| compound | symmetry | system | functional | remark | calculated electronic band gap [eV] | experiment |
|---|---|---|---|---|---|---|
| CsFe2Sb2 | I4/mmm | - | optB88-vdW | - | 0.00 | - |
| Ca₄N₂Se | Cmcm, orthorhombic | - | LDA | - | 0.87 | - |
| C8H8I4 | P21/c | - | HSE06+D3 | - | 3.57 | - |
| Mo₆TaNb₂ | C2/m, monoclinic | -4.5% strain along the [100] axis, no transverse cell relaxation | r2SCAN-L | - | 0.00 | - |
| Al₂Ga₂N₃P | Cm, monoclinic | - | PBEsol | - | 0.00 | - |
| VTiCSi | P3̄m1, trigonal | -2.4% strain along the [0001] axis, no transverse cell relaxation | HSE12s | - | 0.00 | - |
| V₅NbTa₈ | Pm, monoclinic | -2% uniaxial strain parallel to [100] | PBEsol | - | 0.00 | - |
| LiO2 | Pa-3 | at 10 GPa | r2SCAN-L | - | 0.00 | - |
| AlWO₄ | Cmmm, orthorhombic | +1.5% uniaxial strain parallel to [010] | r2SCAN-L | - | 0.00 | - |
| HfPd2Se6 | C2/m | +1% biaxial strain in the (010) plane | HISS | - | 0.56 | - |
| Sc₆S₂OSe₆ | Imm2, orthorhombic | ε_biax = -3.6% in the (001) plane | r2SCAN | - | 2.54 | - |
| C₁₆H₁₆N₂O₄ | P1̄, triclinic | - | HSE06+D3(BJ) | - | 4.70 | - |
| Zn₃S₂Se | P6₃mc, hexagonal | - | PBEsol | - | 1.56 | - |
| Zr2AlO5 | Cmcm | - | HSE06 | - | 0.00 | - |
| PbH₃BCl₅NSi | P2₁/m, monoclinic | - | r2SCAN+D3(BJ) | - | 4.99 | - |
| Cr3Al2C2 | Cmmm | on the lattice of Cr3Al2B2 | PBEsol+DMFT | - | 0.00 | - |
| Bi₂Ca₅O₂ | P4/mmm, tetragonal | - | RS-DDH | - | 1.18 | - |
| Sn3Cd3SSe5 | P3m1 | on the lattice of Pb3Cd3SSe5 | PBEsol | - | 0.36 | - |
| Ag₃Ir₄W | I4/mmm, tetragonal | - | HSEsol | - | 0.00 | - |
| Ga₂Mn₅Si | I4/mmm, tetragonal | - | PBEsol | doubtful | 0.00 | - |
| SiC | P4̄m2, tetragonal | ε_biax = -0.5% in the (001) plane | r2SCAN | - | 0.00 | unstrained SiC (phase not stated): band gap 3.26 eV |
| Hf6GeAs2 | P3 | - | HSE06 | - | 0.00 | - |
| Ti₂O | P4₂/mnm, tetragonal | - | HISS | - | 0.00 | - |
| Pb₂Ru | P4/mmm, tetragonal | - | OFR2 | - | 0.00 | - |
| NiRu₇ | Pmmm, orthorhombic | - | HSE06 | - | 0.00 | - |
| Mg3S2Te | P-3m1 | -1% uniaxial strain along [11-20] | HSE06 | - | 0.72 | - |
| Bi₂ZnO₆ | Pnnm, orthorhombic | - | PBEsol | - | 0.26 | Bi2ZnO6 (P42/mnm): optical gap 1.7 eV (diffuse reflectance) |
| NbRbO₃ | R3m, rhombohedral | - | MN15 | - | 5.76 | - |
| Hg₂Pb₂S₃Te | Amm2, orthorhombic | - | HSE12 | - | 1.26 | - |
| C3S8 | P-1 | at 1 GPa | HSE06+D3(BJ) | - | 2.10 | - |
| PbI₂ | - | 2D sheet | rSCAN | - | 2.86 | - |
| AgCaSb | Pnma, orthorhombic | +1.5% (001) biaxial strain, out-of-plane dimension fixed | HSE06 | - | 0.52 | - |